Compound & Space group & Functional & Remark & Energy of mixing from ZrRuO4 and ZrTaO4 in the I41md structure [meV/atom] \\
\hline
Zr$_2$TaRuO$_8$ & Imm2, #44 & SCAN & doubtful: it includes the strain energy of another functional's geometry & -149.0 \\